At the PET-OMat-S (machine-learned potential) level, Fe₃Ni₅ (Cmmm, no. 65) shows an elastic Debye temperature of 472.9 K.
According to DFT (PBEsol), the (001) surface of AgNO3 (P21212) (15.3 Å film) has a surface energy of 0.21 J/m2.